{"formula": "SnGeSi6O16", "sg": "C2", "case": "under biaxial strain of -1% in the (010) plane", "xc": "PET-OMat-S (machine-learned potential)", "atomic volume [Å³/atom]": 15.7}